Simulation summary

[r²SCAN+rVV10] MgCoCuZn2As3 (space group P-3m1): site magnetic moment (max.) = 1.76 Bohr magnetons, magnetization = 0.00 T, abs((N_↑ − N_↓)/(N_↑ + N_↓)) at E_F = 0.00 %, energy gain of the FM state over the most stable alternative spin configuration = -25 meV per magnetic atom